According to HISS, H interstitial in amorphous In-Ga-O (In:Ga = 2:1) (mean over samples, Fermi level at the conduction band minimum, against ½H2) (remark: a learned potential made the glass; not checked against measurements) has a min. E_f over sites (charge state +1) of -1.01 eV and a formation energy E_f at the most favorable site for charge -1, with the -1 state restricted to the hydride of 0.44 eV.
According to HSE06 on r2SCAN geometries, an In atom (bonded to 6 O at 2.14 to 2.32 Å) in a-InGaZnO (In:Ga:Zn = 2:2:1) (undefected host, quenched structure no. 1) (remark: such values missed their lab check, which had only other elements; a learned potential made the glass) has a QCC C_Q for In-115 of 128 MHz.